Computed values

formula & space group & theory & conduction-band effective mass [m0] \\
\hline
ordered Zr0.75Ti0.25Se2 & Cm, no. 8 & r2SCAN meta-GGA & 0.43 \\
CuGaO4Sn2 & C2/m, no. 12 & r2SCAN meta-GGA & 0.84 \\